harmonic transition-state theory on rev-vdW-DF2 predicts that the reaction Rh(MeCp)* + H* → Rh* + MeCpH* on Rh(211) (MeCpH: 1-methylcyclopentadiene) (remark: this method missed its lab check on barriers; an adsorbate's ring lies on the surface, and has nearly left its metal; the saddle is only one stage's, and another may be higher; the barrier may be too low, as DFT didn't follow the whole path; DFT didn't follow the whole path) has a log10 of the forward rate constant in s⁻¹ at 200 °C, per site at unit coverages of -4.0, a log10 of the forward rate constant in s⁻¹ at 300 °C, per site at unit coverages of -1.2 and a log10 of the forward rate constant in s⁻¹ at 400 °C, per site at unit coverages of 0.8. harmonic transition-state theory on optB88-vdW//rev-vdW-DF2 gives the reaction Ru(C2H5)Cp(CO)2* → Ru(C2H5)(CO)2* + (Cp)* on Ru(10-15) precovered with 1.8 (Cp) per nm² (1.69 nm² cell) (remark: the same calculation in rev-vdW-DF2 missed its lab check on clean surfaces' barriers; the barrier may be far too high, as the path may not begin at the reactant's lowest pose; DFT didn't follow the whole path; may be too fast, as any rise to the separated fragments isn't counted) a 200 °C forward rate constant, log10(k/s⁻¹) of -3.2, a 300 °C forward rate constant, log10(k/s⁻¹) of -0.7, a 400 °C forward rate constant, log10(k/s⁻¹) of 1.1 and a base-10 logarithm of the reaction probability per incident gas molecule at 300 °C, if not blocked by the layer of 0.0. harmonic transition-state theory on rev-vdW-DF2 gives dissociation of adsorbed C2H2 into 2 adsorbed CH on Ir(100) (remark: this method missed its lab check on barriers) a 200 °C forward rate constant, log10(k/s⁻¹) of 0.3, a 300 °C forward rate constant, log10(k/s⁻¹) of 2.6, a 400 °C forward rate constant, log10(k/s⁻¹) of 4.2, a base-10 logarithm of the per-site reverse rate constant in s⁻¹ at 300 °C and unit coverages of -2.3 and a base-10 logarithm of the reactive sticking coefficient at 300 °C of 0.0. harmonic transition-state theory on optB88-vdW//rev-vdW-DF2 predicts that the surface reaction CH3OH_ads → CH3_ads + OH_ads on Mo(110) with a Cl precoverage of 5.3 × 10¹⁴ atoms/cm² (surface cell area 1.12 nm²) (remark: the same calculation in rev-vdW-DF2 missed its lab check on clean surfaces' barriers; a structure isn't fully relaxed; a lower path, on which other bonds change too, may exist) has a 200 °C forward rate constant, log10(k/s⁻¹) of 1.7, a 300 °C forward rate constant, log10(k/s⁻¹) of 3.8, a 400 °C forward rate constant, log10(k/s⁻¹) of 5.4 and a base-10 logarithm of the reaction probability per incident gas molecule at 300 °C, if not blocked by the layer of -6.9.